Simulation summary

With r2SCAN+rVV10, we obtain for Bi2S5 (I4, tetragonal) a heat of formation of -0.24 eV per atom.
Calculations on Co2MoNbS6 (C2/m, monoclinic) with r2SCAN+rVV10 yield a volumetric mass density of 5.10 g/cc, an energy relative to the most stable decomposition products of 21 meV/atom, a cohesive energy Ec of 5.01 eV per atom and a DOS at the Fermi level of 0.14 per eV per atom.
Calculations on Hf3O35Si10W6 (C2, monoclinic) with r2SCAN+U yield a volumetric mass density of 6.32 g/cc and an energy relative to the most stable decomposition products of 133 meV/atom.
With a learned potential, on a structure that the potential relaxed and DFT didn't, we obtain for CuRuTa (Pnma, orthorhombic) a volume after relaxation with a machine-learning interatomic potential instead of DFT of 14.47 Å3/atom, a ΔEf with both energy and relaxation from an ML potential instead of DFT of -0.113 eV per atom and a ML-potential decomposition energy (negative if stable, structure relaxed by the potential and not by DFT) of 151 meV/atom.
With r²SCAN, we obtain for N2OTa2 (R-3m, rhombohedral) (remark: the magnetic order is undecided) a magnetic moment per atom of 0.03 μ_B/atom.
Calculations on As2MgSe6Zr (P1, triclinic) with r2SCAN+rVV10 yield a volumetric mass density of 4.79 g/cc, an energy relative to the most stable decomposition products of 126 meV/atom and a cohesive energy Ec of 3.72 eV per atom.
Calculations on AgAsO6Te (P-31c, trigonal) with r²SCAN yield a heat of formation of -1.01 eV per atom.
With r2SCAN+U, we obtain for CoFeF5 (P-1) a calculated band gap Eg of 2.15 eV.
With r²SCAN, we obtain for Ag4O5W (P4212, tetragonal) a heat of formation of -1.03 eV per atom.
Calculations on AgAsSe3 (Pca21, orthorhombic) with r2SCAN+rVV10 yield a magnetic moment per atom of 0.00 μ_B/atom.
With r²SCAN, we obtain for YMn2CmO3Se2 (C222, orthorhombic) a volumetric mass density of 6.95 g/cc, an energy relative to the most stable decomposition products of 42 meV/atom and a cohesive energy Ec of 5.55 eV per atom.
Calculations on Bi3O12RuSr2 (C2, monoclinic) with r²SCAN yield a heat of formation of -1.53 eV per atom.
Calculations on Ga2Mg10O20TiV2 (P1, triclinic) (spin-paired calculation) with r²SCAN yield a heat of formation of -2.76 eV per atom.
With r²SCAN, we obtain for the (116) surface of Be4SiC3 (I-4m2) a γ_surf of 2.14 J/m2.
With r2SCAN+rVV10, we obtain for CCo (P-3m1, trigonal) a calculated band gap Eg of 0.00 eV.
Calculations on BaMgTe4Ti (I-4, tetragonal) with r2SCAN+rVV10 yield a K0 of 23 GPa.